First-principles data

formula & space group & system & functional & remark & out-of-plane strain normal to (001) [%] \\
\hline
ZnSe & - & -0.5% (001) biaxial strain & PBE & doubtful & 0.573 \\
TiCu & P4/nmm & -3% biaxial strain in the (001) plane & LDA & - & 4.125 \\
TiMoAl$_6$ & P4/mmm & -3.6% (001) biaxial strain & PBEsol & - & 1.524 \\
MnFe$_2$Ni$_9$ & P4/mmm & +0.75% (001) biaxial strain & PBEsol & - & -0.850 \\
Hf$_2$AgCd & P4mm & +1.5% (001) biaxial strain & PBE & - & -2.092 \\
MoFe$_2$Al & I4/mmm & +2.25% (001) biaxial strain & PBEsol & - & -1.572 \\
VTiTaC$_3$ & I4mm & -1.6% (001) biaxial strain & PBEsol & - & 0.624 \\
Ba2ZrTiO6 & P4/mmm & +3% biaxial strain in the (001) plane & PBEsol & - & -1.574 \\
ordered Mg$_{0.5}$Zn$_{0.5}$O & P$\bar{4}$m2 & -1.2% (001) biaxial strain & PBE & - & 1.766 \\
TaNbCN & P4/mmm & +1.2% (001) biaxial strain & r2SCAN & - & -0.424 \\
InNaO & P4/mmm & +0.5% (001) biaxial strain & PBEsol & - & -0.094 \\
Ba$_2$PbSnO$_6$ & P4/mmm & -1.5% (001) biaxial strain & PBE & - & 0.818 \\